DFT results

Q: What does r2SCAN give for LaRh5Si2 (I4/mmm)?
A: The formation enthalpy is -0.73 eV per atom.

Task: estimate the r2SCAN+rVV10 result for Ba2BiCl (R-3m).
Answer: formation enthalpy -1.84 eV per atom

Task: estimate the r2SCAN+rVV10 result for LuInSe2 (R-3m).
Answer: formation enthalpy -1.44 eV per atom

Task: estimate the r2SCAN result for BeGa2Se4 (I-42m).
Answer: formation enthalpy -0.78 eV per atom

Task: estimate the r2SCAN result for hexagonal Mn5Si3 (P63/mcm).
Answer: formation enthalpy -0.38 eV per atom
Experimentally, it has a formation enthalpy of -0.26019 eV/atom (298 K).

Task: estimate the r2SCAN+rVV10 result for AgIn2Te3I (Cm).
Answer: formation enthalpy -0.39 eV per atom

Task: estimate the r2SCAN result for SrAg2Ge2 (I4/mmm).
Answer: formation enthalpy -0.36 eV per atom

Task: estimate the HSE06 result for Ag2SiS3 (Cmc21).
Answer: formation enthalpy -0.47 eV per atom

Task: estimate the r2SCAN+rVV10 result for beta-KBiSe2.
Answer: formation enthalpy -0.93 eV per atom

Q: What does r2SCAN give for chalcopyrite CuAlSe2 (I-42d)?
A: The formation enthalpy is -0.75 eV per atom.